Calculated properties

DFT (r2SCAN) predicts that Sb at the Σ5 (001) twist grain boundary in fcc Cu (substituting on the most open Cu site, one solute atom per 0.64 nm²) (remark: this method missed its lab check) has an E_seg vs. substitutional solute in bulk Cu (E_seg < 0: segregation favored) of -0.72 eV.
DFT (r2SCAN) predicts that interfacial W in the coincidence cell of Cu(111) on Ta-terminated trigonal Ta₂N(0001) (substitutional on Cu (1.0 Å from the interface plane, one solute per 0.72 nm²), 13:9 commensurate cells, misorientation 13.9°, Ta₂N strains -1.2% and -1.2%) (remark: not checked against measurements; an idealized interface, with no sites tried inside the Ta2N) has an E_seg vs. substitutional solute in bulk Cu (E_seg < 0: segregation favored) of -0.96 eV.
DFT-PBEsol predicts that Be segregated to the coincidence interface between Cu(111) and Ru(0001) (area per solute 0.72 nm², surface cell ratio 13:12, relative rotation 16.1°, residual Ru strain -2.7% / -2.7%) (remark: not checked against measurements; an idealized interface, with no sites tried inside the Ru) has an impurity segregation energy from substitutional solution in bulk copper, energetically most favourable site (negative if bound) of -0.26 eV.
RPBE predicts that P at the Cu(111)/Al-terminated wurtzite AlN(0001) coincidence interface (Γ = 1/0.72 atoms/nm², 13:9 interface supercell, twisted by 13.9°, AlN lattice strained -2.2% and -2.2%) (remark: not checked against measurements; an idealized interface, with no sites tried inside the AlN) has an impurity segregation energy from substitutional solution in bulk copper, energetically most favourable site (negative if bound) of -0.73 eV.
RPBE gives W at the coincidence interface of Cu(111) with C-terminated 3C-SiC(-1-1-1) (one solute atom per 0.72 nm², matched at 13:9 surface cells, rotated by 13.9°, SiC strained by -1.4% and -1.4%) (remark: not checked against measurements; an idealized interface, with no sites tried inside the SiC) an impurity segregation energy from substitutional solution in bulk copper, energetically most favourable site (negative if bound) of -0.79 eV.